HSE06+D3 predicts that phosphorus (R-3m, No. 166) (under an applied pressure of 4 GPa) has a change in volume of -29.42 %.
r2SCAN meta-GGA gives Hf2GaN (R3m, No. 160) (under an applied pressure of 10 GPa) a change in volume of -5.208 %.
HSE06 hybrid DFT predicts that tellurium (R-3, No. 148) (under an applied pressure of 0.5 GPa) has a change in volume of -6.679 %.
GGA-PBEsol gives Co2HfSi2 (I4/mmm, No. 139) (under an applied pressure of 6 GPa) a change in volume of -2.699 %.
r2SCAN meta-GGA predicts that AlB2N3 (P3m1, No. 156) (under an applied pressure of 2.5 GPa) has a change in volume of -0.832 %.
r²SCAN+D3(BJ) predicts that TiPtS2Se2 (P-3m1, No. 164) (under an applied pressure of 1.5 GPa) has a change in volume of -3.914 %.
r2SCAN meta-GGA predicts that ordered PbSe0.8Te0.2 (R-3m, No. 166) (under an applied pressure of 8 GPa) has a change in volume of -11.64 %.
r2SCAN meta-GGA predicts that TiSiC2 (P63mc) (at 10 GPa) has a change in volume of -4.761 %.
r2SCAN meta-GGA predicts that NaNCO (R3m, No. 160) (under an applied pressure of 2.5 GPa) has a change in volume of -7.172 %.
r2SCAN meta-GGA gives Sn2PbSi (P3m1, No. 156) (under an applied pressure of 3 GPa) a change in volume of -5.696 %.
r2SCAN meta-GGA gives HfAg2 (P4/nmm, No. 129) (under an applied pressure of 2.5 GPa) a change in volume of -2.157 %.
r2SCAN meta-GGA predicts that Ga5Al2P3Sb4 (R3m, No. 160) (under an applied pressure of 4.5 GPa) has a change in volume of -5.949 %.
r2SCAN meta-GGA gives HfTiAu2 (P4mm) (at 7.5 GPa) a change in volume of -4.335 %.
r2SCAN meta-GGA gives Pb2SnSTe2 (P3m1) (at 3 GPa) a change in volume of -6.322 %.
r2SCAN meta-GGA predicts that AlB2-type CaSi2 (P6/mmm) (at 5 GPa) has a change in volume of -6.586 %.
r2SCAN meta-GGA predicts that Si7C (I-42m, No. 121) (under an applied pressure of 2.5 GPa) has a change in volume of -2.023 %.